Calculated properties

crystal; space group; case; theory; remark; result
perovskite BaZrS3; Pnma; -1.5% (010) biaxial strain; DFT (PBE); -; conduction-band effective mass 0.27 m_0
RuCoNiAl; F-43m; -; DFT (PBE); -; "average band velocity magnitude at EF 1.928 10⁵ m/s; maximum local spin moment 1.102 Bohr magnetons; direction-averaged Drude plasma frequency 3.236 eV; bulk resistivity × MFP, directional mean 11.67 10⁻¹⁶ Ω m²"
SnGe; R3m; -; DFT (PBEsol); -; average volume per atom 28.7 Å3/atom
Ta2MoVC4; C2/m; +1% biaxial strain in the (001) plane; DFT (PBE); -; average volume per atom 10.6 Å3/atom
wurtzite AlSb; P6_3mc; -0.5% (11-20) biaxial strain; DFT (PBEsol); -; out-of-plane strain ε⊥ for the (11-20) orientation 0.349 %
MoReS2Te2; P-6m2; -; rev-vdW-DF2; -; calculated electronic band gap 0.00 eV
Fe2OF3; Cmcm; +1% (001) biaxial strain; DFT (PBE); not the ground state; "a-axis lattice constant 7.145 Å; b lattice parameter 6.705 Å; lattice constant c 6.118 Å; density ρ 4.185 g cm⁻³; avg. NN distance rNN 2.009 Å; shortest Fe–neighbor distance in the first coordination shell 1.906 Å"
Ca3V2O5F2; I4/mmm; -; PBE+U; -; heat of formation -3.14 eV/atom